planar-constrained hexagonal h-AlN with 16.7% of the cations replaced by Y, wz (0001) in-plane lattice, ε_∥ = -2%, 1 SQS, Al40Y8N48 / r²SCAN+rVV10 / effective coordination number of aluminum 3.3 / mean bond distance of Al to its bonded neighbours 1.803 Å / effective coordination number of yttrium 4.1 / mean bond distance of Y to its bonded neighbours 2.161 Å / effective coordination number of nitrogen 3.0 / mean bond distance of N to its bonded neighbours 1.814 Å
rocksalt Al0.67Sc0.33N co-doped with 8.33% Ca on the cation sublattice and 8.33% O on the anion sublattice, zero stress, one Al28Sc16Ca4N44O4 special quasirandom structure (SQS) / r²SCAN+rVV10 / effective coordination number of aluminum 5.5 / mean bond distance of Al to its bonded neighbours 2.059 Å / effective coordination number of scandium 5.8 / mean bond distance of Sc to its bonded neighbours 2.178 Å / effective coordination number of calcium 5.8 / mean bond distance of Ca to its bonded neighbours 2.284 Å
layered hexagonal phase of AlN containing magnesium at 25% and silicon at 25% of the cation sites, constrained to stay flat, zero stress, one Al24Mg12Si12N48 special quasirandom structure (SQS) / r²SCAN+rVV10 / effective coordination number of aluminum 4.5 / mean bond distance of Al to its bonded neighbours 1.940 Å / effective coordination number of magnesium 4.8 / mean bond distance of Mg to its bonded neighbours 2.070 Å / effective coordination number of silicon 4.1 / mean bond distance of Si to its bonded neighbours 1.816 Å
wurtzite Al0.75Sc0.25N with In on 16.7% of the cation sites, stress-free, one quasi-random Al28Sc12In8N48 cell / r²SCAN+rVV10 / effective coordination number of aluminum 4.0 / mean bond distance of Al to its bonded neighbours 1.909 Å / effective coordination number of indium 4.0 / mean bond distance of In to its bonded neighbours 2.129 Å / effective coordination number of scandium 4.0 / mean bond distance of Sc to its bonded neighbours 2.084 Å
charge-compensated Al-doped tetragonal HfO2 (P42/nmc) with Al on 6.25% of cation sites and vacancies on 1.56% of O sites, lattice-matched to the polar phase's (001) plane under +1% biaxial strain, own minimum-energy orientation, cation disorder from a single Hf30Al2O63 SQS / r²SCAN+rVV10 (remark: the tetragonal cell is distorted, and is tetragonal only on average) / effective coordination number of aluminum 4.0 / mean bond distance of Al to its bonded neighbours 1.795 Å / effective coordination number of hafnium 6.3 / mean bond distance of Hf to its bonded neighbours 2.126 Å / effective coordination number of oxygen 3.1 / mean bond distance of O to its bonded neighbours 2.099 Å
Gd-substituted AlN in the zinc blende structure, with a Gd cation site fraction of 4.17%, zero stress, one Al46Gd2N48 special quasirandom structure (SQS) / r²SCAN+rVV10 / effective coordination number of aluminum 4.0 / mean bond distance of Al to its bonded neighbours 1.896 Å / effective coordination number of gadolinium 4.0 / mean bond distance of Gd to its bonded neighbours 2.199 Å / effective coordination number of nitrogen 3.9 / mean bond distance of N to its bonded neighbours 1.899 Å
wz-Al0.75Sc0.25N with a cation-site Ga concentration of 33.3%, zero stress, one Al20Ga16Sc12N48 special quasirandom structure (SQS) / r²SCAN+rVV10 / effective coordination number of aluminum 4.0 / mean bond distance of Al to its bonded neighbours 1.901 Å / effective coordination number of gallium 4.0 / mean bond distance of Ga to its bonded neighbours 1.956 Å / effective coordination number of scandium 4.0 / mean bond distance of Sc to its bonded neighbours 2.073 Å
O-deficient, Al-doped monoclinic ZrO2 (P21/c), 6.25% of cation sites holding Al and 1.56% of O sites empty for charge neutrality, zero stress, one Zr30Al2O63 special quasirandom structure (SQS) / r²SCAN+rVV10 / effective coordination number of aluminum 5.2 / mean bond distance of Al to its bonded neighbours 1.921 Å / effective coordination number of zirconium 6.5 / mean bond distance of Zr to its bonded neighbours 2.132 Å / effective coordination number of oxygen 3.3 / mean bond distance of O to its bonded neighbours 2.119 Å
wz-Al0.75Sc0.25N with a cation-site Y concentration of 16.7%, (0001) film, in-plane biaxial strain +2%, a single quasi-random Al28Sc12Y8N48 configuration / r²SCAN+rVV10 / effective coordination number of aluminum 3.9 / mean bond distance of Al to its bonded neighbours 1.929 Å / effective coordination number of yttrium 4.2 / mean bond distance of Y to its bonded neighbours 2.242 Å / effective coordination number of scandium 4.1 / mean bond distance of Sc to its bonded neighbours 2.117 Å
layered hexagonal (held flat) AlN with Ca on 4.17% of the cation sites and Si on 4.17% of the cation sites, stress-free, one quasi-random Al44Ca2Si2N48 cell / r²SCAN+rVV10 / effective coordination number of aluminum 4.6 / mean bond distance of Al to its bonded neighbours 1.949 Å / effective coordination number of calcium 5.0 / mean bond distance of Ca to its bonded neighbours 2.190 Å / effective coordination number of silicon 4.6 / mean bond distance of Si to its bonded neighbours 1.857 Å
rock-salt Al0.75Sc0.25N with 18.8% Si substitution and 6.25% compensating cation vacancies (both per cation site), zero stress, one Al24Sc12Si9N48 special quasirandom structure (SQS) / r²SCAN+rVV10 / effective coordination number of aluminum 5.5 / mean bond distance of Al to its bonded neighbours 2.029 Å / effective coordination number of scandium 5.7 / mean bond distance of Sc to its bonded neighbours 2.153 Å / effective coordination number of silicon 4.9 / mean bond distance of Si to its bonded neighbours 1.881 Å
zinc blende AlN with Sc on 25% of the cation sites, stress-free, one quasi-random Al36Sc12N48 cell / r²SCAN+rVV10 / effective coordination number of aluminum 4.0 / mean bond distance of Al to its bonded neighbours 1.907 Å / effective coordination number of scandium 4.0 / mean bond distance of Sc to its bonded neighbours 2.065 Å / effective coordination number of nitrogen 3.9 / mean bond distance of N to its bonded neighbours 1.933 Å
rock salt AlN with Er on 4.17% of the cation sites, stress-free, one quasi-random Al46Er2N48 cell / r²SCAN+rVV10 / effective coordination number of aluminum 5.9 / mean bond distance of Al to its bonded neighbours 2.030 Å / effective coordination number of erbium 6.0 / mean bond distance of Er to its bonded neighbours 2.196 Å / effective coordination number of nitrogen 5.9 / mean bond distance of N to its bonded neighbours 2.035 Å
Mg-V co-doped wurtzite AlN with 16.7% Mg and 8.33% V on the cation sites, zero stress, one Al36Mg8V4N48 special quasirandom structure (SQS) / r²SCAN+rVV10 / effective coordination number of aluminum 3.9 / mean bond distance of Al to its bonded neighbours 1.889 Å / effective coordination number of magnesium 3.9 / mean bond distance of Mg to its bonded neighbours 2.036 Å / effective coordination number of vanadium 3.9 / mean bond distance of V to its bonded neighbours 1.818 Å
antipolar orthorhombic Hf0.5Zr0.5O2 (space group Pbca) in which aluminum and cerium substitute for 6.25% and 3.12% of the cations, respectively, and 1.56% of the oxygen sites are left empty to compensate, zero stress, one Zr15Hf14Al2CeO63 special quasirandom structure (SQS) / r²SCAN+rVV10 / effective coordination number of aluminum 5.7 / mean bond distance of Al to its bonded neighbours 1.973 Å / effective coordination number of hafnium 6.7 / mean bond distance of Hf to its bonded neighbours 2.125 Å / effective coordination number of zirconium 6.7 / mean bond distance of Zr to its bonded neighbours 2.142 Å
wz-AlN with a cation-site Gd concentration of 8.33%, (0001) film, in-plane biaxial strain +3%, a single quasi-random Al44Gd4N48 configuration / r²SCAN+rVV10 / effective coordination number of aluminum 4.0 / mean bond distance of Al to its bonded neighbours 1.926 Å / effective coordination number of gadolinium 4.3 / mean bond distance of Gd to its bonded neighbours 2.261 Å / effective coordination number of nitrogen 3.8 / mean bond distance of N to its bonded neighbours 1.934 Å
wurtzite AlN with silicon substituted on 6.25% of cation sites and a compensating cation-vacancy concentration of 2.08% of cation sites, (0001) film, in-plane biaxial strain 0%, a single quasi-random Al44Si3N48 configuration / r²SCAN+rVV10 / effective coordination number of aluminum 4.0 / mean bond distance of Al to its bonded neighbours 1.885 Å / effective coordination number of silicon 3.9 / mean bond distance of Si to its bonded neighbours 1.764 Å / effective coordination number of nitrogen 3.9 / mean bond distance of N to its bonded neighbours 1.875 Å
wurtzite Al0.75Sc0.25N with Ga on 8.33% of the cation sites, (0001) film at +3% biaxial strain, one quasi-random Al32Sc12Ga4N48 cell / r²SCAN+rVV10 / effective coordination number of aluminum 4.0 / mean bond distance of Al to its bonded neighbours 1.924 Å / effective coordination number of gallium 4.0 / mean bond distance of Ga to its bonded neighbours 1.977 Å / effective coordination number of scandium 4.1 / mean bond distance of Sc to its bonded neighbours 2.107 Å
m-phase HfO2 (P21/c) containing aluminum at 3.12% and niobium at 3.12% of all cations, zero stress, one Hf30AlNbO64 special quasirandom structure (SQS) / r²SCAN+rVV10 / effective coordination number of aluminum 5.6 / mean bond distance of Al to its bonded neighbours 1.962 Å / effective coordination number of hafnium 6.7 / mean bond distance of Hf to its bonded neighbours 2.123 Å / effective coordination number of niobium 6.4 / mean bond distance of Nb to its bonded neighbours 2.036 Å
layered hexagonal phase of AlN containing magnesium at 4.17% and vanadium at 2.08% of the cation sites, constrained to stay flat, zero stress, one Al45Mg2VN48 special quasirandom structure (SQS) / r²SCAN+rVV10 / effective coordination number of aluminum 4.7 / mean bond distance of Al to its bonded neighbours 1.946 Å / effective coordination number of magnesium 4.9 / mean bond distance of Mg to its bonded neighbours 2.063 Å / effective coordination number of vanadium 4.4 / mean bond distance of V to its bonded neighbours 1.881 Å
wz-Al0.67Sc0.33N with a cation-site Y concentration of 8.33%, (0001) film, in-plane biaxial strain -1%, a single quasi-random Al28Sc16Y4N48 configuration / r²SCAN+rVV10 / effective coordination number of aluminum 4.0 / mean bond distance of Al to its bonded neighbours 1.909 Å / effective coordination number of scandium 4.0 / mean bond distance of Sc to its bonded neighbours 2.079 Å / effective coordination number of yttrium 4.1 / mean bond distance of Y to its bonded neighbours 2.206 Å
layered hexagonal (held flat) AlN with Zn on 2.08% of the cation sites and O on 2.08% of the anion sites, stress-free, one quasi-random Al47ZnN47O cell / r²SCAN+rVV10 / effective coordination number of aluminum 4.7 / mean bond distance of Al to its bonded neighbours 1.944 Å / effective coordination number of zinc 4.8 / mean bond distance of Zn to its bonded neighbours 2.057 Å / effective coordination number of nitrogen 4.7 / mean bond distance of N to its bonded neighbours 1.945 Å
cubic rocksalt (B1) AlN with zinc and tantalum substituting 33.3% and 16.7% of the cations, respectively, zero stress, one Al24Zn16Ta8N48 special quasirandom structure (SQS) / r²SCAN+rVV10 / effective coordination number of aluminum 5.6 / mean bond distance of Al to its bonded neighbours 2.046 Å / effective coordination number of tantalum 5.5 / mean bond distance of Ta to its bonded neighbours 2.070 Å / effective coordination number of zinc 5.6 / mean bond distance of Zn to its bonded neighbours 2.163 Å
aluminum- and gadolinium-doped Pca2_1 ZrO2 with the two dopants on 3.12% and 3.12% of the cation sites respectively and 1.56% of the O sites vacant for charge compensation, zero stress, one Zr30AlGdO63 special quasirandom structure (SQS) / r²SCAN+rVV10 / effective coordination number of aluminum 4.9 / mean bond distance of Al to its bonded neighbours 1.882 Å / effective coordination number of zirconium 6.6 / mean bond distance of Zr to its bonded neighbours 2.140 Å / effective coordination number of gadolinium 6.9 / mean bond distance of Gd to its bonded neighbours 2.293 Å